Calculated properties

a Cs2SrZn2S4(010) slab (C2/m, no. 12) (4.1-Å-thick slab) was studied in DFT (r2SCAN), where its CBM depth below vacuum equals 1.61 eV.
A zinc atom occupying a germanium lattice site in A15 Mo3Ge (Pm-3n, no. 223) (1 out of 8) was studied in SevenNet-l3i5 (machine-learned potential), where its substitutional energy equals 0.59 eV.
A neutral Zn vacancy in K2ZnPo2 (Ibam) (30-atom cell, from the pure elements) was studied in DFT (LDA) (remark: doubtful: it includes the strain energy of another functional's geometry), where its ΔEf equals 1.83 eV.
Br substituting for O (4-fold site) in Zn3V2O8 (Cmce) (1 in 16) was studied in DFT (r2SCAN), where its substitutional energy equals 3.57 eV.